Calculated properties

compound	symmetry	functional	remark	result
Ta4Co7Rh	No. 2	r²SCAN	-	DOS within ~0.4 eV of E_F 0.765 states/eV per atom; G_H 103.3 GPa; Young's modulus (Voigt–Reuss–Hill average) 273.4 GPa; maximum phonon frequency at Γ (simulation cell) 267.2 cm-1; formation energy referenced to the C2/m phases of TaRh2 and TaCo2 63.08 meV/atom; Hill-averaged Poisson ratio 0.322
Sr2IrPtCN	No. 22	LDA	-	DOS within ~0.4 eV of E_F 0.323 states/eV per atom
Ru4NiPd3Si4	No. 121	r²SCAN	-	DOS within ~0.4 eV of E_F 0.663 states/eV per atom; spin polarization near the Fermi level -17.85 %; largest atomic spin magnetic moment 0.746 μ_B
SiGe	I213	HSE	-	DOS within ~0.4 eV of E_F 0.070 states/eV per atom
Ca2Pt3Zn	No. 166	HSE12s	-	DOS within ~0.4 eV of E_F 0.292 states/eV per atom
Ir6Zn3ZrAl2	No. 71	r2SCAN+SOC	-	DOS within ~0.4 eV of E_F 0.233 states/eV per atom
Hf4Nb4Ni3Pd	I4mm	HSE	-	DOS within ~0.4 eV of E_F 0.609 states/eV per atom
ordered W0.5Mo0.5Pt2	No. 123	BLYP	-	DOS within ~0.4 eV of E_F 0.711 states/eV per atom
SnPt3Te8	C2/m	rVV10	-	DOS within ~0.4 eV of E_F 0.417 states/eV per atom; G_H 22.82 GPa; Young's modulus (Voigt–Reuss–Hill average) 59.32 GPa; Hill-averaged Poisson ratio 0.299
CrRh	No. 123	LAK	-	DOS within ~0.4 eV of E_F 0.916 states/eV per atom
zeta′-Au5Sn	-	GGA-PBEsol	-	DOS within ~0.4 eV of E_F 0.275 states/eV per atom
Ru3Pt	No. 221	v2-sregTM	-	DOS within ~0.4 eV of E_F 1.048 states/eV per atom
Sr3CaRh6Mg2	R3m	r²SCAN	doubtful: the average over energy may be far from the value at the Fermi level itself, and can even change the other way	DOS within ~0.4 eV of E_F 0.829 states/eV per atom
TaRh	No. 123	MS-B86bl	-	DOS within ~0.4 eV of E_F 0.751 states/eV per atom
PtMgIn	No. 216	r²SCAN	-	DOS within ~0.4 eV of E_F 0.413 states/eV per atom; maximum phonon frequency at Γ (simulation cell) 242.0 cm-1
Au3CoNi2O6	No. 12	GGA-PBEsol	not the ground state	DOS within ~0.4 eV of E_F 0.466 states/eV per atom; spin polarization near the Fermi level 49.37 %; maximum phonon frequency at Γ (simulation cell) 596.2 cm-1; largest atomic spin magnetic moment 0.776 μ_B